We ran r2SCAN on an interstitial H atom (H<sub>i</sub>) in Co<sub>13</sub>Ir<sub>2</sub> (P-1, triclinic) and found that its binding energy of one added H atom is -0.34 eV, its volume that one added H atom takes up is 2.2 Å³, its change of the cell's net moment with one H atom added is -0.21 μB and its net moment lost on adding one H atom is 0.21 μB.

When an orthorhombic CaNbO<sub>3</sub>(001) slab is calculated with the study of adsorption in BEEF-vdW (on RPBE's structures), the spread of the adsorption energy of CO over BEEF-vdW's ensemble is 0.17 eV.